Calculated properties

At the transition-state theory on rev-vdW-DF2//r2SCAN+rVV10 level, MoOCl4 adsorbed on a full inhibitor layer of acetic acid (bound by AcOH → C2H3O2* + ½ H2; 7.4 per nm²) on bare tungsten(110) (at a gas pressure of 10 Pa, in a 1.48 nm² simulation cell) (remark: not checked against measurements; each molecule is taken to wait as the bound ion; the adsorbed precursor is ionized, so this holds only at about one per cell; with estimated vibrations) shows a log10 of the equilibrium fractional coverage by the intact molecule, ignoring reactions (400 °C) of -0.2.